Compound & Case & Method & Remark & Result \\
\hline
interstitial O at the coincidence interface of IrAl(110) with Ta-terminated WC-type TaN(0001) & one solute atom per 1.14 nm², matched at 9:16 surface cells, rotated by 5.9°, TaN strained by -0.4% and -4.2% & PBEsol & the same calculation in r2SCAN missed its lab check; an idealized interface, with no sites tried inside the TaN; the conductor would break within itself first & ΔW$_{sep}$ per solute atom (Rice-Wang), solute on the IrAl fracture surface, negative for embrittlement -0.26 eV \\
amorphous oxide of In and Ga in the atomic ratio 1:2 & Ga atom (bonded to 5 O at 1.86 to 2.06 Å) (the higher in coupling of 2 such), defect-free, melt-quenched sample 1 & HSE06 on r2SCAN geometries & such values missed their lab check; a learned potential made the glass & nuclear quadrupole coupling constant C_Q of ⁷¹Ga -16.8 MHz \\
an extra Cu atom in amorphous Si2N2O & charge 0, mean over cells' lowest sites & r2SCAN & a learned potential made the glass; charge or spin leaves the guest in some cells; an electronic state is unsure; the guest binds to a flaw of the glass in some cells & Bader charge of Cu 0.51 e; net magnetic moment (spin) 1 Bohr magnetons \\
INT2 for Si–O cleavage by H$_{3}$PO$_{4}$ in the SiO$_{2}$ cluster model SiF$_{3}$-OSi(OSiH$_{3}$)$_{3}$ in aqueous solution & 3 further explicit waters, etchant at 1 mol/L, associative path; at this point: adduct & ωB97M-V/SMD//B3LYP-D4 & - & Si–O(leaving group) Wiberg bond index 0.40; intrinsic atomic orbital partial charge on the central silicon atom 2.05 e; q$_{IAO}$(leaving O) -0.85 e \\
clean Cu(111) & Cl atom (bonded to B, and to Cu of the surface) of intact adsorbed BCl2, at a coverage of 1.14/nm² & PBEsol ΔSCF on r2SCAN+rVV10 geometries & not checked against measurements & BE(Cl 2p3/2) + Φ(adsorbate-free surface) − BE(Cl 2p3/2, Cl bonded to H in HCl gas) -3.39 eV \\
cubic GaAs & lithium incorporated on the gallium sublattice ($\mathrm{Li_{Ga}}$) & DD-RSH-CAM & a further charge may be stable & maximum stable charge state 0.00 e; lowest stable charge state -2 e \\
the reaction WBr2* → WBr* + Br* on Si-terminated tetragonal WSi2(112) & - & harmonic transition-state theory on optB88-vdW//rev-vdW-DF2 & the same calculation in rev-vdW-DF2 missed its lab check on barriers & lg(k$_{fwd}$/s⁻¹) at 200 °C 8.5; lg(k$_{fwd}$/s⁻¹) at 300 °C 9.2; lg(k$_{fwd}$/s⁻¹) at 400 °C 9.6; log₁₀(k_−1/s⁻¹), reverse step, per site with θ = 1 for each reacting adsorbate, T = 300 °C 6.2 \\
a free-standing (001) film of 5 cation layers cut from α-PbO2-type (Pbcn) TiO2 & indexed on a 4.5 × 5.5 × 4.9 Å cell, bare & r2SCAN on r2SCAN+rVV10 geometries & not checked against measurements & surface energy γ (mean of both faces) 1.34 J m-2; absolute electrostatic potential energy difference between the vacuum regions on either side of the slab 0.00 eV \\